DFT results

1. SnO in Cmce: SevenNet-0 (machine-learned potential) (remark: doubtful: it includes the strain energy of another functional's geometry) E<sub>f</sub> -1.2 eV atom⁻¹ [measured: SnO (tetragonal, P4/nmm): formation enthalpy -286 kJ/mol]
2. Ge<sub>2</sub>Sb<sub>2</sub>S<sub>2</sub>Te<sub>3</sub> in Cm: PET-OMat-S (machine-learned potential) E<sub>f</sub> -0.1 eV atom⁻¹
3. YInAlN3 in I4mm: SevenNet-0+D3(BJ) (machine-learned potential) E<sub>f</sub> -0.9 eV atom⁻¹
4. AgCrWS4 in P2/m: DFT (PBE) E<sub>f</sub> -0.4 eV atom⁻¹
5. SnSi<sub>5</sub> in P3m1: PBE+D2 (remark: doubtful: it includes the strain energy of another functional's geometry) E<sub>f</sub> 0.1 eV atom⁻¹
6. Ba<sub>2</sub>SbTaO<sub>6</sub> in P4/mmm: MACE-MPA-0 (machine-learned potential) E<sub>f</sub> -2.6 eV atom⁻¹
7. WSTe, sheet: PET-OMat-S (machine-learned potential) E<sub>f</sub> -0.4 eV atom⁻¹
8. MgZn3O4 in P3m1: WC (remark: doubtful: it includes the strain energy of another functional's geometry) E<sub>f</sub> -1.8 eV atom⁻¹